Hf₂Ta₂CN₃ [P6̄m2], point defect W_Hf, sublattice concentration 1/8
functional: SCAN
DOS within ~0.4 eV of E_F: 0.297 states/eV per atom